Computed values

| Formula | Space group | System | Method | Remark | Result |
|---|---|---|---|---|---|
| sphalerite-type cadmium telluride | - | substitutional Pd impurity at the Cd site | DD-RSH-CAM | - | spectral width of the emission at T = 300 K (e⁻ capture, initial q = 0) 0.25 eV |
| GaAlSb2 | P-4m2 | Pb on Ga's site, an ordered alloy | DFT-HSE06 | not converged with the cell's size; this method missed its lab check on levels | emission FWHM at 300 K for hole capture in charge state 0 0.21 eV |
| alpha-quartz germanium dioxide | P3_121 | substitutional Se impurity at the O site | DD-RSH-CAM | - | spectral width of the emission at T = 300 K (e⁻ capture, initial q = +1) 0.66 eV |
| ordered Mg0.5Zn0.5Se | P-4m2 | Co interstitial, alloy with an ordered atomic arrangement | DD-RSH-CAM | a lower state may be missing; this method missed its lab check on levels | emission FWHM at 300 K for hole capture in charge state +1 0.39 eV |
| ordered Ga0.75Al0.25P | P-43m | substitutional Co impurity at the Ga site, alloy with an ordered atomic arrangement | DD-RSH-CAM | this method missed its lab check on levels | spectral width of the emission at T = 300 K (e⁻ capture, initial q = 0) 0.20 eV |
| MgZnO2 | Pmc21 | Bi on Zn's site, an ordered alloy | DD-RSH-CAM | - | spectral width of the emission at T = 300 K (e⁻ capture, initial q = +2) 0.64 eV |
| monoclinic arsenic triselenide | - | substitutional Re impurity at the As site, site 4e (3 × Se, mean bond length 2.43 Å) | DFT-HSE06 | a lower state may be missing | emission FWHM at 300 K for hole capture in charge state -1 0.33 eV |
| ordered AlSb0.5As0.5 | P-4m2 | substitutional Cr impurity at the Al site, alloy with an ordered atomic arrangement | DD-RSH-CAM | this method missed its lab check on levels | emission FWHM at 300 K for hole capture in charge state -1 0.25 eV |
| zircon-type ZrSiO4 | - | substitutional Zn impurity at the Si site | DFT-HSE06 | - | spectral width of the emission at T = 300 K (e⁻ capture, initial q = -1) 0.72 eV |
| rhombohedral barium titanate | - | substitutional Mo impurity at the Ti site | DFT-HSE06 | - | emission FWHM at 300 K for hole capture in charge state +1 0.72 eV |
| ordered Hf0.5Zr0.5O2 | Cmmm | Mn interstitial | DD-RSH-CAM | a lower state may be missing; this method missed its lab check on levels | spectral width of the emission at T = 300 K (e⁻ capture, initial q = +3) 0.89 eV |
| zinc-blende gallium antimonide | - | substitutional Pd impurity at the Ga site | DD-RSH-CAM | an unsure finite-size correction; may be too deep | emission FWHM at 300 K for hole capture in charge state -2 0.16 eV |